Simulation summary

We ran DFT (PBE) on hcp Ag (-2.4% biaxial strain in the (0001) plane) and found that its lowest optical phonon at the zone centre (negative if imaginary) is 58.95 cm⁻¹.

We ran DFT (PBEsol) on wurtzite BAs [P6_3mc] (remark: doubtful) and found that its density is 5.229 g/cm³. Experiment gives BAs (zincblende, F-43m) a density of 5.22 g/cm³ (300 K).